First-principles data

formula & symmetry & system & method & result \\
\hline
Zr5W6B6 & P21/m & no spin & DFT (r2SCAN) & crystallographic density Dx 11.62 g/cm3; cohesive energy 7.18 eV/atom; N(EF) 0.305 per eV per atom \\
orthorhombic Si2 V1 W1 & Ibam, No. 72 & - & DFT (r2SCAN) & crystallographic density Dx 8.96 g/cm3; E_compound − E_competing phases 280 meV per atom; cohesive energy 5.64 eV/atom; N(EF) 0.62 per eV per atom \\